Calculated properties

compound  space group  system  method  average outward relaxation of the first-neighbor shell around the defect [Å]  largest displacement of a host atom [Å]
Zr3NbC4  R-3m  neutral Nb_Zr center (site 2 of 2), periodic cell with 32 atoms  DFT (PBE)  -0.050  0.051
Ge3SiO8  Immm  neutral O vacancy (site 1 of 3), 36-atom cell  DFT (PBE)  -0.069  0.107
ordered Sn0.2Si0.8C  Imm2  neutral Si_C center (next to 3 Si), periodic cell with 30 atoms  DFT (PBE)  0.257  0.270
Be2SiGeAs4  I-4  neutral Ge_Be center (site 1 of 2), periodic cell with 32 atoms  DFT (PBE)  0.228  0.229
B2 IrAl  Pm-3m  neutral Ir vacancy, 32-atom cell  DFT-LDA  -0.121  0.121
ordered Hf0.5Zr0.5O2  P-4m2  neutral V_Zr center, biaxially strained by -0.75% in the (001) plane, cell of 24 atoms  DFT-LDA  0.093  0.258
Pb4S2SeTe  P2/m  neutral V_Pb center (next to 3 S, 1 Se and 2 Te), periodic cell with 32 atoms  DFT (PBE)  0.027  0.184
ordered Mg0.8Zn0.2O  R-3m  neutral V_Mg center (site 1 of 2), periodic cell with 40 atoms  DFT (PBE)  0.112  0.115